| Crystal | Symmetry | Case | Method | Remark | Result |
|---|---|---|---|---|---|
| iron nickel fluoride (FeNiF4) | Cmmm, no. 65 | - | DFT-PBE | - | shear modulus (Hill average) 33.13 GPa; Young's modulus (Hill average) 89.78 GPa; largest spin moment on one atom 3.426 μB |
| ordered In0.5GaAl0.5O3 | Cm, no. 8 | +1.6% biaxial strain parallel to (001) | DFT-PBE | doubtful | hole mass (harmonic mean over directions) 1.817 m_e |
| intermetallic Fe2Ni | Cmme, no. 67 | - | MACE-MPA-0 (machine-learned potential) | - | volume 11.7 Å³ per atom |
| molybdenum sulfide (MoS2) | - | freestanding sheet | DFT-PBEsol | - | hole mass (harmonic mean over directions) 0.562 m_e |